DFT results

Calculations on rock-salt NaI with PBEsol+D3 yield a me* of 0.26 m₀.

Calculations on calcite-type ScBO₃ in R3̄c (at the lattice parameters of InBO₃) with GLLB-SC yield a me* of 1.64 m₀.

With GFN1-xTB (tight binding), we obtain for B3P2N in Imm2 a me* of 1.14 m₀.

Calculations on the calcium aluminum sulfide CaAl₂S₄ in I4̄ with PBEsol (remark: doubtful) yield a me* of 0.80 m₀.

Measurements on ZnO (phase not stated) at ambient pressure find an electron mass of 0.24 m_e (single crystal, bare mass, above LO phonon frequency, Faraday effect). With PBEsol, we obtain for rock-salt ZnO in Fm3̄m (at 6 GPa) a me* of 0.19 m₀.

Calculations on the gallium aluminum arsenide Ga₂AlAs₃ in I4̄m2 with PBEsol yield a me* of 0.05 m₀.

Calculations on the sodium indium selenide NaInSe₂ in R3̄m with PBEsol yield a me* of 0.34 m₀.

Experiment gives unstrained CaO (phase not stated) an electron mass of 0.68 m_e (700 to 800 K, polaron, Hall mobility). Calculations on the calcium oxide CaO (+3.6% biaxial strain parallel to (001), zero out-of-plane strain) with r2SCAN yield a me* of 0.59 m₀.

Calculations on the lithium tin oxide Li₈SnO₆ in R3̄ with PBE yield a me* of 0.61 m₀.

With mBJ, we obtain for zinc-blende Si₀.₅Ge₀.₅ (at 2 GPa) a me* of 0.29 m₀.

Calculations on the copper rhodium oxide CuRhO₂ in R3̄m (at the lattice parameters of CuAlO₂) with PBEsol yield a me* of 0.48 m₀.

Calculations on ordered PtTe₀.₂₅S₀.₇₅ in I4̄2m with PBEsol (remark: doubtful: the gap is so narrow that the bands may be inverted) yield a me* of 0.85 m₀.

With GLLB-SC, we obtain for ordered Ga₀.₅Al₀.₅N in R3m a me* of 0.24 m₀.

With r2SCAN, we obtain for ordered AlAs₀.₅Sb₀.₅ in P4̄m2 (under biaxial strain of +1.5% in the (001) plane) a me* of 0.18 m₀.

Measurements on unstrained CdTe (F-43m) find an electron mass of 0.1 m_e (298 K). With PBE, we obtain for the cadmium telluride CdTe (+3.6% biaxial strain parallel to (001), zero out-of-plane strain) a me* of 0.04 m₀.

Calculations on ZrSiC₂ in R3m with PBE yield a me* of 0.49 m₀.

Calculations on B₄Sb₃P in P4̄3m with LDA yield a me* of 0.31 m₀.

With PBE+D4, we obtain for ordered Rb₀.₇₅Na₀.₂₅Br in Pm3̄m a me* of 0.40 m₀.

Experimentally, InP (F-43m) has an electron mass of 0.077 m_e (at Γ). Calculations on the indium phosphide InP with r2SCAN yield a me* of 0.07 m₀.

Calculations on the gallium aluminum nitride GaAl₂N₃ in I4/mmm (+3% uniaxial deformation along [100]) with PBE yield a me* of 0.35 m₀.

With PBE, we obtain for the lithium iodide LiI in Fm3̄m (remark: doubtful: the result may owe much to the strain of another method's geometry) a me* of 0.57 m₀.

Calculations on the potassium lanthanum oxide KLaO₂ in R3̄m with PBEsol yield a me* of 0.82 m₀.

Calculations on MgGeN2 in P3m1 with PBEsol (remark: doubtful: the gap is so narrow that the bands may be inverted) yield a me* of 0.11 m₀.

Calculations on Sr2ZnN2 in I4/mmm (on the lattice of Ca2ZnN2) with PBE (remark: doubtful) yield a me* of 0.73 m₀.

With PBEsol, we obtain for akimotoite (MgSiO3) in R-3 (at 9 GPa) a me* of 0.41 m₀.

With PBEsol, we obtain for the calcium molybdenum tungsten oxide Ca₂MoWO₈ in I4̄ (remark: doubtful) a me* of 3.94 m₀.

With PBE, we obtain for TiSi₃C₄ in P4̄m2 (under biaxial strain of -1% in the (001) plane) (remark: doubtful) a me* of 0.83 m₀.

With PBE, we obtain for hexagonal La₂O₂S in P3̄m1 (remark: doubtful) a me* of 1.06 m₀.

Calculations on Ga3P2As in I-4m2 with PBE yield a me* of 0.10 m₀.

Measurements on CdAs2 (I4122) find an electron mass of 0.2 m_e. With WC, we obtain for the cadmium arsenide CdAs₂ in I4₁22 (remark: doubtful: the gap is so narrow that the bands may be inverted) a me* of 0.20 m₀.

Calculations on MgZnSSe in Pmm2 (under biaxial strain of +0.8% in the (010) plane) with PBE yield a me* of 0.18 m₀.

Calculations on Li2CuSb in F-43m (+2% uniaxial strain along [111]) with PBEsol yield a me* of 0.47 m₀.